At the r2SCAN level, an extra Y atom in organosilicate glass (SiCOH) with one methyl group to three Si (charge +1, mean over cells) (remark: not checked against measurements; the glass is a bond-switching model; a lower path may be missing; a saddle is unconfirmed) shows a barrier to migrate 10 Å from its lowest site of 3.54 eV. According to HSE06 on r2SCAN geometries, interstitial Ti in Si-rich a-SiN:H (13 at.% H) (charge +1, mean over cells) (remark: not checked against measurements; the glass is a bond-switching model) has a barrier to migrate 10 Å from its lowest site of 3.04 eV. According to DD-PBE0 on r2SCAN geometries, an extra Mn atom in organosilicate glass (SiCOH) with CH2 as a quarter of its bridges (charge 0, mean over cells) (remark: not checked against measurements; the glass is a bond-switching model; a lower path may be missing) has a barrier to migrate 10 Å from its lowest site of 2.70 eV. At the r2SCAN level, an excess Zn atom in non-crystalline Zr2Al2O7 (charge +2, mean over cells) (remark: not checked against measurements; a learned potential made the glass; a lower path may be missing) shows a barrier to migrate 10 Å from its lowest site of 2.38 eV.